First-principles data

## ordered AlP0.5As0.5 (R3m), (0001)-plane biaxial strain: -3%
DFT-LDA results
electron band mass: 0.31 m0

## YAgSTe (Pmm2), (001)-plane biaxial strain: -1%
r2SCAN meta-GGA results
remark: doubtful
electron band mass: 0.47 m0

## Zr3Si3N8 (R3)
DFT-LDA results
electron band mass: 1.14 m0

## Zn2As2O7 (C2/m), uniaxial [010] strain of +2%, laterally clamped
r2SCAN meta-GGA results
electron band mass: 0.30 m0

## In2GaAl3N6 (Cm), -3.6% biaxial strain in the (001) plane
PBE+D4 results
electron band mass: 0.21 m0

## low clinoenstatite MgSiO3, biaxially strained by +1.6% in the (010) plane, cell otherwise fixed
GGA-PBEsol results
electron band mass: 0.42 m0

## lutetium niobium oxide LuNbO4 (P-4m2)
GGA-PBEsol results
remark: doubtful
electron band mass: 0.59 m0

## ordered Hg0.5Zn0.5S (P3m1)
GGA-PBEsol results
electron band mass: 0.06 m0

## potassium lithium tantalum oxide KLiTa2O6 (R3), uniaxial strain ∥ [0001]: +3%
DFT-LDA results
electron band mass: 0.72 m0

## CO2 (C2/c)
optB88-vdW results
electron band mass: 2.33 m0

## ordered Ge0.125Si0.875 (Amm2), (100)-plane biaxial strain: -1%
rSCAN results
electron band mass: 0.27 m0

## LaSi2TaO8 (I-4m2)
PW91 results
remark: doubtful
electron band mass: 2.25 m0